Simulation summary

Compound	Symmetry	Method	ab-plane ρ × λ [10⁻¹⁶ Ω m²]	out-of-plane (c-axis) ρλ product [10⁻¹⁶ Ω m²]	Poisson's ratio (Hill)	Polycrystalline P-wave velocity [km s⁻¹]	Isotropic aggregate V_S [km s⁻¹]	θ_D from elastic constants [K]
Ga2Cu2Y	I4/mmm	PBEsol	8.857	12.40	0.328	4.732	2.394	313.8